First-principles data

Compound; Symmetry; System; Functional; Result
Cd3Be2STe4; Cm; under +4.5% shear between [010] and [100]; WC; theoretical smallest direct gap 1.032 eV
triclinic CaGe2O5; -; -2.25% biaxial strain parallel to (001); r2SCAN; theoretical band gap 3.57 eV